formula, space group, method, remark, result
ZrNi3Si2, P6/mmm, HISS, doubtful, V/N 12.8 Å³/atom
NbPtNi4, F-43m, PBEsol, -, VRH Poisson's ratio 0.293; aggregate compressional wave velocity V_P 5.917 km/s; aggregate shear-wave velocity V_S 3.203 km/s; elastic-constant Debye temperature T_D 464.8 K
ScSF, P4/nmm, r²SCAN, -, lowest Γ-point phonon frequency excluding acoustic modes (imaginary reported as negative) 148.5 1/cm
Na3Sr3AsSb2, P-62m, HSE06, -, calculated minimum direct band gap 1.611 eV